DFT results

- Mo6GeSi (Pm-3): r²SCAN mean Bader basin volume V_Bader of Mo 14.7 Å^3, mean Bader basin volume V_Bader of Ge 15.2 Å^3, mean Bader basin volume V_Bader of Si 14.7 Å^3
- CaAuZn (Pnma): r²SCAN R at λ = 450 nm 65 %, R at λ = 550 nm 58 %, R at λ = 633 nm 52 %, R at λ = 650 nm 53 %